With DFT-HSE06, we obtain for orthorhombic CsTbZnSe3 (Cmcm) (remark: 4f levels left out) a calculated minimum vertical gap between the valence and conduction bands of 3.06 eV.
Calculations on trigonal CaMn2As2 (P-3m1) with GW (G0W0 from r2SCAN) yield a calculated minimum vertical gap between the valence and conduction bands of 1.91 eV, a bandgap calculated with spin–orbit coupling (SOC) of 0.85 eV, a quasiparticle residue at the top of the valence band of 0.73 and a Z factor at the conduction band edge of 0.72.
Calculations on cubic CaCu3Cr2Sb2O12 (Pn-3) with DFT-HSE06 yield a calculated minimum vertical gap between the valence and conduction bands of 3.33 eV and a bandgap calculated with spin–orbit coupling (SOC) of 3.28 eV.
Calculations on triclinic C14H6Dy2K2O18 (P-1) with DFT-HSE06 (remark: 4f levels left out) yield a calculated minimum vertical gap between the valence and conduction bands of 4.52 eV.
With DFT-HSE06, we obtain for triclinic C15H14BrN3O2S (P-1) a calculated minimum vertical gap between the valence and conduction bands of 3.14 eV and a bandgap calculated with spin–orbit coupling (SOC) of 3.11 eV.
With DFT-HSE06, we obtain for monoclinic Li2Ca2IrO6 (C2/m) a calculated minimum vertical gap between the valence and conduction bands of 2.35 eV.
Calculations on tetragonal Fr2MnCl4 (I4/mmm) with r2SCAN+U+rVV10 yield a calculated minimum vertical gap between the valence and conduction bands of 4.64 eV and a bandgap calculated with spin–orbit coupling (SOC) of 4.43 eV.
With DFT-r2SCAN, we obtain for rhombohedral Cs2PtPa3O12 (R-3m) a calculated minimum vertical gap between the valence and conduction bands of 0.23 eV and a bandgap calculated with spin–orbit coupling (SOC) of 0.07 eV.
Calculations on BaZnO2 (Pna21) with DFT-HSE06 yield a calculated minimum vertical gap between the valence and conduction bands of 3.82 eV and a bandgap calculated with spin–orbit coupling (SOC) of 3.76 eV.
Calculations on orthorhombic hafnium sulfate (Hf(SO4)2) (Pnma) with DFT-HSE06 yield a calculated minimum vertical gap between the valence and conduction bands of 6.23 eV, a bandgap calculated with spin–orbit coupling (SOC) of 6.22 eV and a calculated minimum vertical band gap in the presence of SOC of 6.22 eV.
Calculations on monoclinic CaPuO2Br (P2_1/m) with DFT-HSE06 yield a calculated minimum vertical gap between the valence and conduction bands of 2.57 eV.
With DFT-HSE06, we obtain for triclinic CeSe4Cl6 (P-1) a calculated minimum vertical gap between the valence and conduction bands of 2.28 eV and a bandgap calculated with spin–orbit coupling (SOC) of 2.07 eV.
Calculations on rhombohedral NiMn2V3(PO4)6 (R3) with DFT-HSE06 yield a calculated minimum vertical gap between the valence and conduction bands of 2.49 eV.
With DFT-HSE06, we obtain for monoclinic NaPuCl5 (C2/c) a calculated minimum vertical gap between the valence and conduction bands of 2.38 eV.
With DFT-HSE06, we obtain for hexagonal Ho3CuSiSe7 (P6_3) (remark: 4f levels left out) a calculated minimum vertical gap between the valence and conduction bands of 2.63 eV.
Calculations on trigonal thulium trihydride with DFT-HSE06 (remark: 4f levels left out) yield a calculated minimum vertical gap between the valence and conduction bands of 0.12 eV.
Calculations on C24H27NO6 (P1) with DFT-HSE06 yield a calculated minimum vertical gap between the valence and conduction bands of 3.61 eV and a bandgap calculated with spin–orbit coupling (SOC) of 3.61 eV.
With r2SCAN+rVV10, we obtain for monoclinic K3NaTl2Cl6 (C2/m) a calculated minimum vertical gap between the valence and conduction bands of 4.20 eV and a bandgap calculated with spin–orbit coupling (SOC) of 3.98 eV.
With DFT-HSE06, we obtain for Sm2TbYN4 (P2/m) (remark: 4f levels left out) a calculated minimum vertical gap between the valence and conduction bands of 0.77 eV.
Calculations on triclinic C16H18Cl2N2Pd (P-1) with DFT-HSE06 yield a calculated minimum vertical gap between the valence and conduction bands of 3.38 eV and a bandgap calculated with spin–orbit coupling (SOC) of 3.33 eV.
Calculations on tetragonal AgGaSnS4 (I-4) with DFT-HSE06 yield a calculated minimum vertical gap between the valence and conduction bands of 2.59 eV, a bandgap calculated with spin–orbit coupling (SOC) of 2.58 eV and a calculated minimum vertical band gap in the presence of SOC of 2.58 eV.
Calculations on triclinic ZnIn2TeSe3 (P1) with DFT-HSE06 yield a calculated minimum vertical gap between the valence and conduction bands of 1.66 eV, a bandgap calculated with spin–orbit coupling (SOC) of 1.54 eV and a calculated minimum vertical band gap in the presence of SOC of 1.54 eV.
With DFT-HSE06, we obtain for cubic Ra2SrIrO6 (Fm-3m) a calculated minimum vertical gap between the valence and conduction bands of 1.90 eV.
With GW (G0W0 from r2SCAN), we obtain for orthorhombic YRhO3 (Pnma) a calculated minimum vertical gap between the valence and conduction bands of 2.12 eV, a quasiparticle residue at the top of the valence band of 0.71, a Z factor at the conduction band edge of 0.72, a bandgap calculated with spin–orbit coupling (SOC) of 2.11 eV and a calculated minimum vertical band gap in the presence of SOC of 2.11 eV.
Calculations on triclinic Br2F5 (P-1) with DFT-HSE06 yield a calculated minimum vertical gap between the valence and conduction bands of 2.49 eV and a bandgap calculated with spin–orbit coupling (SOC) of 2.46 eV.
With DFT-HSE06, we obtain for monoclinic MgGa2F6 (C2/c) a calculated minimum vertical gap between the valence and conduction bands of 5.48 eV and a bandgap calculated with spin–orbit coupling (SOC) of 5.46 eV.
With DFT-HSE06, we obtain for KCd2Zn2P3 (R-3m) a calculated minimum vertical gap between the valence and conduction bands of 0.25 eV, a bandgap calculated with spin–orbit coupling (SOC) of 0.22 eV and a calculated minimum vertical band gap in the presence of SOC of 0.22 eV.
With r2SCAN+rVV10, we obtain for triclinic C11H19Cl4N3O2Sn (P-1) a calculated minimum vertical gap between the valence and conduction bands of 3.14 eV and a bandgap calculated with spin–orbit coupling (SOC) of 3.14 eV.
With DFT-HSE06, we obtain for triclinic C38H38O2 (P-1) a calculated minimum vertical gap between the valence and conduction bands of 1.98 eV and a bandgap calculated with spin–orbit coupling (SOC) of 1.94 eV.
Calculations on monoclinic K2CrS3 (C2/c) with DFT-HSE06 yield a calculated minimum vertical gap between the valence and conduction bands of 1.17 eV.
With DFT-HSE06, we obtain for triclinic C3H3N3S3 (P-1) a calculated minimum vertical gap between the valence and conduction bands of 3.10 eV and a bandgap calculated with spin–orbit coupling (SOC) of 3.00 eV.
Calculations on monoclinic TlHgAuS2 (P2/c) with r2SCAN+rVV10 yield a calculated minimum vertical gap between the valence and conduction bands of 1.15 eV and a bandgap calculated with spin–orbit coupling (SOC) of 0.49 eV.